DFT results

Calculations on Al4In4N2As5P (Cm) with mBEEF (remark: doubtful: it includes the strain energy of another functional's geometry) yield an energy of mixing from In2Al2NAs3 and In2Al2NP3 in the Amm2 structure of 3.655 meV/atom.